[ωB97M-V/C-PCM//B3LYP-D4] the aqueous cleavage of the Si-Ge bond of SiH2(OH)-GeH3 (a cluster model of SiGe) by NH2O⁻, 3 further explicit waters, etchant at 1 mol/L, associative path (remark: this method missed its lab check): Gibbs free energy of association of the separated reactants into the reactant complex at 25 °C = -28.4 kJ/mol, G_rel of the Si–O bond-forming, H-transfer transition state TS1 (25 °C, zero at separated reactants) = 9.3 kJ/mol, Gibbs free energy at 25 °C of adduct intermediate Int1 referenced to the infinitely separated reactants = -17.6 kJ/mol, ΔG‡(TS2) with respect to the separated reactants for Si–Ge bond scission at 25 °C = -24.7 kJ/mol, ΔG of the second intermediate vs. separated reactants (bond broken, new group bound to the center, 25 °C) = -44.5 kJ/mol, Gibbs free energy change at 25 °C from the isolated reactants to the third transition state (transfer of hydrogen) = -28.0 kJ/mol